Simulation summary

Sc3Mn2Ge3 in P63/mcm
functional: r2SCAN
closest Sc–Ge contact distance: 2.72 Å
minimum Mn–Mn interatomic distance: 2.74 Å

WMoRh6 in P-6m2
functional: r2SCAN
closest Mo–Rh contact distance: 2.68 Å
closest W–Rh contact distance: 2.68 Å

VFe14Co in Cmmm
functional: r2SCAN
closest Fe–Co contact distance: 2.46 Å
minimum Fe–Fe interatomic distance: 2.46 Å
closest V–Fe contact distance: 2.48 Å

La3Ir7Ge2 in R-3m
functional: r2SCAN
closest Ir–Ge contact distance: 2.49 Å
minimum Ir–Ir interatomic distance: 2.70 Å
closest La–Ir contact distance: 3.19 Å
closest La–Ge contact distance: 3.23 Å

CaCuPdF6 in P42nm
functional: r2SCAN
closest Cu–F contact distance: 1.92 Å
closest Pd–F contact distance: 2.13 Å
closest Ca–F contact distance: 2.20 Å

Nb2Fe3Al in P63/mmc
functional: r2SCAN
minimum Fe–Fe interatomic distance: 2.36 Å
closest Fe–Al contact distance: 2.49 Å
closest Nb–Al contact distance: 2.86 Å

K2Al2Sb3 in P21/c
functional: r²SCAN+rVV10
closest Al–Sb contact distance: 2.66 Å
closest K–Sb contact distance: 3.37 Å
closest K–Al contact distance: 3.44 Å

Sc3RhPd2Ga3 in P-62m
functional: r2SCAN
closest Rh–Ga contact distance: 2.60 Å
closest Pd–Ga contact distance: 2.67 Å
closest Sc–Pd contact distance: 2.80 Å

LiTa3Ir4Sb4 in I-42m
functional: r2SCAN
closest Ta–Ir contact distance: 2.61 Å
closest Ir–Sb contact distance: 2.62 Å
closest Li–Ir contact distance: 2.85 Å

ScTaCo2 in P4/mmm
functional: r2SCAN
closest Ta–Co contact distance: 2.62 Å
closest Sc–Co contact distance: 2.78 Å

ZrTaRu2Si2 in Pm
functional: r2SCAN
closest Ru–Si contact distance: 2.42 Å
closest Ta–Si contact distance: 2.66 Å
closest Zr–Si contact distance: 2.72 Å

Mg2Ir2In in Immm
functional: r2SCAN
minimum Ir–Ir interatomic distance: 2.49 Å
closest Ir–In contact distance: 2.66 Å
closest Mg–Ir contact distance: 2.77 Å

FeBr2F2 in Cmmm
functional: r²SCAN+U+rVV10
closest Fe–F contact distance: 1.94 Å
closest Fe–Br contact distance: 2.55 Å

TiCrMnAl in F-43m
functional: r2SCAN
closest Cr–Al contact distance: 2.62 Å
closest Ti–Cr contact distance: 2.62 Å
closest Ti–Mn contact distance: 2.62 Å

Pa5PuN6 in C2/m
functional: r2SCAN
closest Pa–N contact distance: 2.43 Å
closest Pu–N contact distance: 2.52 Å

CdZnO2 in Cm
functional: r2SCAN
closest Zn–O contact distance: 1.92 Å
closest Cd–O contact distance: 2.19 Å

CaGa2Se4 in I422
functional: r²SCAN+rVV10
closest Ga–Se contact distance: 2.41 Å
closest Ca–Se contact distance: 3.17 Å

Pt3Rh2Se10 in P-3m1
functional: r²SCAN+rVV10
closest Rh–Se contact distance: 2.47 Å
closest Pt–Se contact distance: 2.51 Å

V3Mo3Al2 in R32
functional: r2SCAN
closest V–Mo contact distance: 2.43 Å
closest V–Al contact distance: 2.71 Å

CoGaCr2O6 in R3
functional: r²SCAN+U
closest Ga–O contact distance: 1.91 Å
closest Co–O contact distance: 1.93 Å
closest Cr–O contact distance: 1.96 Å

LaInBr4 in R-3m
functional: r²SCAN+rVV10
closest La–Br contact distance: 2.92 Å
closest In–Br contact distance: 3.33 Å

SrHgTi2O6 in C2/c
functional: r2SCAN
closest Ti–O contact distance: 1.76 Å
closest Hg–O contact distance: 2.03 Å
closest Sr–O contact distance: 2.49 Å

Sr6PdZn in P-31c
functional: r2SCAN
closest Sr–Pd contact distance: 3.04 Å
closest Sr–Zn contact distance: 3.19 Å

TaP2 in C2/m
functional: r2SCAN
minimum P–P interatomic distance: 2.19 Å
closest Ta–P contact distance: 2.57 Å

BiNiO4 in I41md
functional: r²SCAN+U
closest Ni–O contact distance: 1.90 Å
closest Bi–O contact distance: 2.08 Å

Mg4PtCu in I422
functional: r2SCAN
closest Pt–Cu contact distance: 2.65 Å
closest Mg–Pt contact distance: 2.72 Å

Ba2SrThTe7 in Imm2
functional: r²SCAN+rVV10
minimum Te–Te interatomic distance: 2.75 Å
closest Th–Te contact distance: 3.17 Å
closest Sr–Te contact distance: 3.39 Å
closest Ba–Te contact distance: 3.45 Å

RbKHgF6 in P3m1
functional: r2SCAN
closest Hg–F contact distance: 2.08 Å
closest K–F contact distance: 2.86 Å
closest Rb–F contact distance: 2.86 Å

Y12Co6Ga in Im-3
functional: r2SCAN
minimum Co–Co interatomic distance: 2.17 Å
closest Y–Co contact distance: 2.72 Å
closest Y–Ga contact distance: 3.44 Å

ScCoRuSn in F-43m
functional: r2SCAN
closest Co–Sn contact distance: 2.72 Å
closest Sc–Co contact distance: 2.72 Å
closest Sc–Ru contact distance: 2.72 Å

Tl2CeSmS4 in P2/m
functional: r²SCAN+rVV10
closest Sm–S contact distance: 2.81 Å
closest Ce–S contact distance: 2.85 Å
closest Tl–S contact distance: 3.22 Å

MgFeAlO4 in P4122
functional: r²SCAN+U
closest Al–O contact distance: 1.92 Å
closest Mg–O contact distance: 1.96 Å
closest Fe–O contact distance: 2.03 Å